Ba₂Au₄SnSb₃ (space group P4̄m2, no. 115), 119Sn Mössbauer spectrum
functional: r²SCAN+rVV10
chemical isomer shift of tin relative to SnO₂ or CaSnO₃: 2.38 mm/s
quadrupole splitting (QS) at the Sn site: 1.48 mm/s
V_zz(Sn): -17.8 ×10²¹ V/m²
asymmetry parameter of the electric field gradient at Sn: 0.00

LaNi₄Sn₁₂ (space group Im3̄, no. 204), 119Sn Mössbauer spectrum
functional: DFT (r2SCAN)
chemical isomer shift of tin relative to SnO₂ or CaSnO₃: 2.21 mm/s
quadrupole splitting (QS) at the Sn site: -1.24 mm/s
V_zz(Sn): 13.3 ×10²¹ V/m²
asymmetry parameter of the electric field gradient at Sn: 0.90

C₁₄H₁₂Cl₄Sn (space group C2/c, no. 15), 119Sn Mössbauer spectrum
functional: r²SCAN+rVV10
chemical isomer shift of tin relative to SnO₂ or CaSnO₃: 1.77 mm/s
quadrupole splitting (QS) at the Sn site: 3.25 mm/s
V_zz(Sn): -38.6 ×10²¹ V/m²
asymmetry parameter of the electric field gradient at Sn: 0.32

Pd8AgSn2 (space group Immm), 119Sn Mössbauer spectrum
functional: DFT (r2SCAN)
chemical isomer shift of tin relative to SnO₂ or CaSnO₃: 1.52 mm/s
quadrupole splitting (QS) at the Sn site: -0.18 mm/s
V_zz(Sn): 2.12 ×10²¹ V/m²
asymmetry parameter of the electric field gradient at Sn: 0.30

La₅AgSn₂ (space group I4/mmm, no. 139), 119Sn Mössbauer spectrum
functional: DFT (r2SCAN)
chemical isomer shift of tin relative to SnO₂ or CaSnO₃: 1.90 mm/s
quadrupole splitting (QS) at the Sn site: -0.74 mm/s
V_zz(Sn): 8.59 ×10²¹ V/m²
asymmetry parameter of the electric field gradient at Sn: 0.45

SrPdSnGe₂ (space group I4mm, no. 107), 119Sn Mössbauer spectrum
functional: DFT (r2SCAN)
chemical isomer shift of tin relative to SnO₂ or CaSnO₃: 2.04 mm/s
quadrupole splitting (QS) at the Sn site: 0.64 mm/s
V_zz(Sn): -7.74 ×10²¹ V/m²
asymmetry parameter of the electric field gradient at Sn: 0.00

Sn₂SbCl₇ (space group C2/c, no. 15), 119Sn Mössbauer spectrum
functional: r²SCAN+rVV10
chemical isomer shift of tin relative to SnO₂ or CaSnO₃: 3.66 mm/s
quadrupole splitting (QS) at the Sn site: 1.81 mm/s
V_zz(Sn): -21.5 ×10²¹ V/m²
asymmetry parameter of the electric field gradient at Sn: 0.34

YGaSn₂ (space group I4/mmm, no. 139), 119Sn Mössbauer spectrum
functional: DFT (r2SCAN)
chemical isomer shift of tin relative to SnO₂ or CaSnO₃: 2.19 mm/s
quadrupole splitting (QS) at the Sn site: 0.90 mm/s
V_zz(Sn): -10.8 ×10²¹ V/m²
asymmetry parameter of the electric field gradient at Sn: 0.00

Ca₂Lu₂Sn₂O (space group I4/mmm, no. 139), 119Sn Mössbauer spectrum
functional: DFT (r2SCAN)
chemical isomer shift of tin relative to SnO₂ or CaSnO₃: 1.74 mm/s
quadrupole splitting (QS) at the Sn site: 0.23 mm/s
V_zz(Sn): -2.79 ×10²¹ V/m²
asymmetry parameter of the electric field gradient at Sn: 0.00

Sc₄AlSnN (space group Cmcm, no. 63), 119Sn Mössbauer spectrum
functional: DFT (r2SCAN)
chemical isomer shift of tin relative to SnO₂ or CaSnO₃: 1.77 mm/s
quadrupole splitting (QS) at the Sn site: 0.33 mm/s
V_zz(Sn): -3.94 ×10²¹ V/m²
asymmetry parameter of the electric field gradient at Sn: 0.08

C₇H₁₄ClNS₂Sn (space group P1̄, no. 2), 119Sn Mössbauer spectrum
functional: r²SCAN+rVV10
chemical isomer shift of tin relative to SnO₂ or CaSnO₃: 1.43 mm/s
quadrupole splitting (QS) at the Sn site: 3.25 mm/s
V_zz(Sn): -38.2 ×10²¹ V/m²
asymmetry parameter of the electric field gradient at Sn: 0.40

RhAuSn₄ (space group P4/mmm, no. 123), 119Sn Mössbauer spectrum
functional: DFT (r2SCAN)
chemical isomer shift of tin relative to SnO₂ or CaSnO₃: 2.19 mm/s
quadrupole splitting (QS) at the Sn site: 0.94 mm/s
V_zz(Sn): -9.93 ×10²¹ V/m²
asymmetry parameter of the electric field gradient at Sn: 0.95

TbAgSn (space group P6₃mc, no. 186), 119Sn Mössbauer spectrum
functional: DFT (r2SCAN)
chemical isomer shift of tin relative to SnO₂ or CaSnO₃: 1.70 mm/s
quadrupole splitting (QS) at the Sn site: -0.50 mm/s
V_zz(Sn): 6.08 ×10²¹ V/m²
asymmetry parameter of the electric field gradient at Sn: 0.00

Fe₂CoSnC (space group Cmmm, no. 65), 119Sn Mössbauer spectrum
functional: DFT (r2SCAN)
chemical isomer shift of tin relative to SnO₂ or CaSnO₃: 1.45 mm/s
quadrupole splitting (QS) at the Sn site: -0.44 mm/s
V_zz(Sn): 5.13 ×10²¹ V/m²
asymmetry parameter of the electric field gradient at Sn: 0.45

tetragonal K2SnCl6 (space group P4/mnc), 119Sn Mössbauer spectrum
functional: r²SCAN+rVV10
chemical isomer shift of tin relative to SnO₂ or CaSnO₃: 0.66 mm/s
quadrupole splitting (QS) at the Sn site: -0.13 mm/s
V_zz(Sn): 1.61 ×10²¹ V/m²
asymmetry parameter of the electric field gradient at Sn: 0.00

Mg3InSn (space group P21/m), 119Sn Mössbauer spectrum
functional: DFT (r2SCAN)
chemical isomer shift of tin relative to SnO₂ or CaSnO₃: 2.50 mm/s
quadrupole splitting (QS) at the Sn site: 0.96 mm/s
V_zz(Sn): -10.8 ×10²¹ V/m²
asymmetry parameter of the electric field gradient at Sn: 0.63